First-principles data

We ran r2SCAN+rVV10 on SrAu2SnSe4 (I222) and found that its hole effective mass along the c axis is 0.34 m_0, its m*h,b is 0.57 m_0 and its hole mass along the a-axis is 2.1 m_0.
When K2TlMoF6 (P21/c) is calculated with r2SCAN+U, the Mo–F nearest-neighbor distance is 2.07 Å, the K–F nearest-neighbor distance is 2.62 Å and the Tl–F nearest-neighbor distance is 2.65 Å.